Calculated properties

MS2 gives a neutral Ga vacancy (site 3 of 3) in Ga7Te10 (R32) (34-atom cell, Te-rich) (remark: doubtful: it includes the strain energy of another functional's geometry) a ΔE_f of 1.02 eV.
DFT (PBEsol) gives a neutral Ga-on-P antisite defect (site 3 of 4) in InGa3Al2P6 (R3) (pure-element reservoirs, 24-atom supercell) a ΔE_f of 2.57 eV.
SevenNet-0 (machine-learned potential) gives a neutral N vacancy in TaN (P-6m2) (under -2.4% of biaxial strain in the (0001) plane, 36-atom cell, N-rich) a ΔE_f of 3.26 eV.
DFT (PBEsol) gives a neutral Ta-on-Al antisite defect (site 2 of 5) in TaWAl10 (P312) (pure-element reservoirs, 36-atom supercell) (remark: doubtful: it includes the strain energy of another functional's geometry) a ΔE_f of -0.34 eV.
SevenNet-0+D3(BJ) (machine-learned potential) predicts that the neutral Se vacancy (site 2 of 2) in ordered Cd0.5Zn0.5Se (Pmc21) (pure-element reservoirs, 32-atom supercell) has a ΔE_f of 2.83 eV.
PET-OMAD-S (machine-learned potential) gives a neutral Pt vacancy (next to 4 S and 2 Se) in Pt3S2Se4 (C2/m) (27-atom cell, from the pure elements) (remark: doubtful: it includes the strain energy of another functional's geometry) a ΔE_f of 3.26 eV.
DFT (PBE) predicts that a neutral Sn interstitial in SnSi2Ge3 (P1) (pure-element reservoirs, 24-atom supercell) (remark: doubtful) has a ΔE_f of 2.63 eV.
DFT (PBEsol) predicts that the neutral Te vacancy (next to 2 Nd and 4 Te) in a sheet of NdLaTe6 (pure-element reservoirs, 32-atom supercell) (remark: doubtful) has a ΔE_f of 0.67 eV.
MACE-MPA-0 (machine-learned potential) predicts that a neutral Co-on-Fe antisite defect in B2 CoFe (Fe-rich limit, 32-atom supercell) has a ΔE_f of 0.51 eV.
SevenNet-l3i5 (machine-learned potential) gives the neutral Zr vacancy in ZrMoN2 (P-6m2) (pure-element reservoirs, 32-atom supercell) a ΔE_f of 2.75 eV.
DFT (PBE) predicts that a neutral Pb interstitial in BaPbF6 (R-3m) (+1.6% biaxial (0001) strain, 24-atom supercell, elemental reference states) has a ΔE_f of -2.02 eV.
DFT (PBE) predicts that a neutral Cu-on-Si antisite defect in ZrCuSiAs (P4/nmm) (pure-element reservoirs, 32-atom supercell) (remark: doubtful: it includes the strain energy of another functional's geometry) has a ΔE_f of 0.81 eV.
r2SCAN meta-GGA gives the neutral N vacancy (site 3 of 4) in Sc5AlN6 (P2/m) (pure-element reservoirs, 24-atom supercell) a ΔE_f of 4.00 eV.
DFT (PBEsol) predicts that a neutral Ge vacancy in Ge3Si3N8 (R3) (28-atom cell, from the pure elements) has a ΔE_f of 8.53 eV.
MACE-MPA-0 (machine-learned potential) predicts that the neutral O vacancy (site 1 of 2) in beta-CuGaO2 (pure-element reservoirs, 32-atom supercell) has a ΔE_f of 3.05 eV.
PET-OMat-S (machine-learned potential) predicts that the neutral Cu vacancy in Ti2CuAl (Pmmm) (pure-element reservoirs, 32-atom supercell) has a ΔE_f of 1.82 eV.
r2SCAN+rVV10 gives a neutral S-on-Pb antisite in galena (PbS) (Fm-3m) (32-atom cell, S-rich) a ΔE_f of 1.60 eV.
DFT (PBEsol) gives a neutral W-on-Nb antisite defect in NbWCo4 (F-43m) (pure-element reservoirs, 24-atom supercell) a ΔE_f of 0.37 eV.
r2SCAN meta-GGA predicts that a neutral B interstitial in TiNbB2 (Amm2) (pure-element reservoirs, 28-atom supercell) has a ΔE_f of 2.23 eV.
DFT (PBE) predicts that a neutral Zn interstitial in ZnO (F-43m) (O-rich limit, 32-atom supercell) has a ΔE_f of 6.25 eV.
DFT (PBEsol) predicts that a neutral Ta-on-Nb antisite in TaNbP2 (Pc) (32-atom cell, from the pure elements) has a ΔE_f of 0.15 eV.
r2SCAN meta-GGA gives the neutral P vacancy (site 3 of 4) in Hf3Si3P8 (Imm2) (pure-element reservoirs, 28-atom supercell) (remark: doubtful: it includes the strain energy of another functional's geometry) a ΔE_f of 0.15 eV.
SevenNet-0 (machine-learned potential) predicts that the neutral B vacancy (next to 4 P) in B3P2As (I-4m2) (pure-element reservoirs, 30-atom supercell) has a ΔE_f of 1.83 eV.
DFT (PBEsol) gives the neutral N vacancy (next to 3 Ge and 1 Si) in ordered Ge2.5Si0.5N4 (R-3m) (pure-element reservoirs, 28-atom supercell) a ΔE_f of 2.66 eV.